Calculated properties

tetragonal CuHfSi₂(0 0 1) (space group P4/nmm, tetragonal), outermost layer 2 Cu, subsurface Si by r2SCAN -> E_vac − E_F 4.67 eV
orthorhombic Ga₃Hf₂(1 0 0) (space group Fdd2, orthorhombic), outermost layer HfGa, subsurface Ga by r2SCAN -> E_vac − E_F 3.96 eV
rhombohedral ZrHfCN(10-11) (space group R3m, rhombohedral), outermost layer a half-occupied layer of Zr, subsurface N by r2SCAN -> E_vac − E_F 2.68 eV
Ba3GaO5 (space group I4/mcm), (110) surface, ending in Ba over Ba2O2 by r2SCAN -> E_vac − E_F 1.95 eV
theta-CuGa2 (space group P4/mmm), (001) surface, ending in Ga over Cu by r2SCAN -> E_vac − E_F 4.82 eV
TiAl3-type Pt₃V(1 0 1), outermost layer a half-occupied layer of Pt, subsurface V by r2SCAN -> E_vac − E_F 4.52 eV
Sc5Sn3Si (space group P63/mcm), (0001) surface, ending in half a plane of Sc2Si over Sc3Sn3 by r2SCAN -> E_vac − E_F 3.30 eV
Pt5InP (space group P4/mmm), (100) surface, ending in Pt2In over Pt3P by r2SCAN -> E_vac − E_F 4.65 eV